Calculated properties

α-Al2O3 (R-3c), Y on Al's site next to Y on Al's site, charge -1, spin 1/2, about C1 symmetry, nucleus: O with 3 Al at 1.81 to 2.04 Å and 1 Y at 2.26 Å, 3.09 Å from the atom with the most spin | HSE06 hybrid DFT | Fermi contact hyperfine coupling a_iso of ¹⁷O: -51.6 MHz | ¹⁷O dipolar hyperfine coupling T (A∥ = a_iso + 2T): -3.29 MHz | ¹⁷O quadrupolar coupling constant CQ: 3.63 MHz | EFG asymmetry (Vxx − Vyy)/Vzz: 0.54 | atomic spin population (Voronoi partitioning): 0.057 electrons | s-orbital spin population in the atom's PAW sphere: 0.005 electrons